LiIBr2 (P63/mmc) (uniaxial [1-100] strain of +2%) was studied in PBEsol, where its energy relative to the unstrained structure equals 0.635 meV per atom and its uniaxial stress (tension positive) equals 0.330 GPa.
Within PET-MAD-S 1.6 (machine-learned potential), Mo2H (I41/amd) is found to have a mean atomic volume of 11.2 Å³/atom.
Within evGW0@PBEsol, Sc2S2Te (Immm) ((100) in-plane biaxial strain of +4.5%) is found to have a calculated E_gap of 1.98 eV.
LaBi2O4Br (P4/mmm) (uniaxial [100] strain of -1.6%) was studied in vdW-DF3-opt1, where its calculated E_gap equals 1.05 eV.
CoN (F-43m) was studied in LDA (VWN), where its average DOS within approximately ±0.2 eV of the Fermi level equals 0.716 states/eV per atom and its mean Fermi speed equals 5.013 10⁵ m/s.
LuVO4 (P2/c) was studied in PBEsol, where its E − E(I41/amd) equals 75.83 meV per atom.
Within HSE06, LaSeO3Cl (P21/m) is found to have a crystal density of 3.538 g/cm³, an average nearest-neighbour interatomic distance of 1.988 Å, a cell parameter a of 5.711 Å, a b of 7.345 Å, a unit-cell edge length c of 6.758 Å and a conventional-cell β of 93.86 degrees.
NbRuRhPt (Pmmm) was studied in PBEsol, where its formation enthalpy equals -0.52 eV atom⁻¹.
Within HSE06, Y2ZnTiO6 (R-3) is found to have a formation enthalpy of -3.08 eV atom⁻¹.
scandium disilicide (P6/mmm) was studied in LDA, where its average DOS within approximately ±0.2 eV of the Fermi level equals 0.589 states/eV per atom and its mean Fermi speed equals 6.014 10⁵ m/s.
MgPd2Sb (Immm) was studied in r2SCAN, where its mean atomic volume equals 17.1 Å³/atom.
Mn3Pt2 (P4/mmm) (-2% uniaxial strain along [100]) was studied in PET-OMat-S (machine-learned potential) (remark: not the ground state), where its lowest zone-center optical phonon frequency (negative if imaginary) equals 41.62 1/cm.